formula  space group  method  remark  energy of formation [eV per atom]
BaAg2VSe3S  P1  r2SCAN  doubtful: it includes the strain energy of another functional's geometry  -0.97